Simulation summary

VPd2Cu (space group P4/mmm), (110) slab, film 7.7 angstroms in thickness by r2SCAN meta-GGA -> E_surf 1.9 J/m2
Al3PAs2 (space group I-4m2), (100) slab, film 6.0 angstroms in thickness by r2SCAN meta-GGA -> electron affinity (EA) 5.1 eV
hexagonal Ti3Sn, Ag-for-Sn substitution, Ag doping level: 16.7% by r2SCAN meta-GGA (remark: doubtful: the average over energy may be far from the value at the Fermi level itself, and can even change the other way) -> D(E) averaged from about 0.4 eV below to about 0.4 eV above EF 1.076 states/eV per atom
Mn3Fe2Co3 (space group Pmm2) by DFT (PBEsol) (remark: doubtful) -> heat of formation 0.0 eV per atom
Hf2TiNbN4 (space group I-4m2), (100) slab, film 6.6 angstroms in thickness by r2SCAN meta-GGA -> mean distance to the closest neighbouring atom 2.127 Å, distance between the top and bottom atomic planes of the slab 4.669 Å, minimum interatomic distance 2.012 Å
PdGaO2 (space group R-3m), (11-20) slab, film 4.4 angstroms in thickness by r2SCAN meta-GGA -> mean distance to the closest neighbouring atom 1.901 Å, distance between the top and bottom atomic planes of the slab 2.976 Å, minimum interatomic distance 1.827 Å
SrLa4Te5 (space group I4/mmm), (100) slab, film 6.8 angstroms in thickness by HSEsol -> calculated electronic band gap 0.0 eV
Lu2Cu2In (space group P4/mbm), (101) slab, film 9.8 angstroms in thickness by HSE06 hybrid DFT (remark: doubtful) -> D(E) averaged from about 0.2 eV below to about 0.2 eV above EF 0.518 states/eV per atom